First-principles data

Crystal & Symmetry & Case & Method & Remark & Result \\
\hline
GaAlO3 (11-20) & No. 161 & 9.8-Å-thick slab & PW91 & doubtful: it includes the strain energy of another functional's geometry & surface energy per unit area 1.68 J/m² \\
MnFePtNi & P4mm & (110) surface, 11.4 Å film & MACE-MPA-0 (machine-learned potential) & - & surface energy per unit area 1.94 J/m² \\
CsCl-type IrAl (110) & - & 19.0-Å-thick slab & r²SCAN+rVV10 & doubtful: it includes the strain energy of another functional's geometry & surface energy per unit area 2.24 J/m² \\
iron (111) & No. 225 & 5.9-Å-thick slab & GGA-PBE & doubtful & electronic density of states near the Fermi level (within about 0.2 eV) 1.644 states/eV per atom; spin polarization P close to the Fermi level -26.30 %; highest spin moment of any atom 1.227 μB \\
Be3Y2As4 & No. 187 & - & GGA-PBEsol & - & V/N 21.2 Å³ per atom \\
Zr2TaC2N & No. 139 & Ti-for-Zr substitution, 1/10 substitution & PET-OMat-S (machine-learned potential) & - & ΔE_sub 0.16 eV \\
stibiocolumbite (SbNbO4) & - & Sn-for-Sb substitution, 12.5% Sn substitution & DFT-LDA & - & net magnetic moment of the simulation cell (spin only) 1.005 μB; highest spin moment of any atom 0.376 μB \\
Pb3S2Te & No. 164 & Se-for-Te substitution, 1/4 substitution & LAK & doubtful: it includes the strain energy of another functional's geometry & ΔE_sub -0.47 eV \\
Li2Zn2AsP & No. 115 & - & RPBE & - & electron band mass 0.08 mₑ \\
NiAl4 (110) & No. 87 & 17.3-Å-thick slab & GGA-PBEsol & - & mean nearest-neighbour distance 2.531 angstrom; extent of the slab's atomic coordinates along the surface normal 16.25 angstrom; minimum distance between any two atoms 2.417 angstrom \\
GaTeCl & No. 58 & 2D sheet, 2L & PBE0@PBE & - & ionisation energy 7.33 eV \\
Si2CGe (11-20) & No. 156 & 3.4-Å-thick slab & GGA-PBEsol & - & ionisation energy 4.90 eV \\
TiGe3O8 & Immm & - & MACE-MPA-0 (machine-learned potential) & - & V/N 10.0 Å³ per atom \\
TiTaNb2N4 & No. 156 & Zr-for-Ta substitution, 1/4 substitution & r2SCAN meta-GGA & - & ΔE_sub -0.91 eV \\
Na3PN2O6 (010) & No. 44 & 10.5-Å-thick slab & HSE06@PBE & - & calculated bandgap energy 4.22 eV \\
Nb3VC2 & No. 156 & N-for-C substitution (next to 6 Nb), 25% N substitution & DFT-LDA & - & calculated occupied-unoccupied gap 0.000 eV \\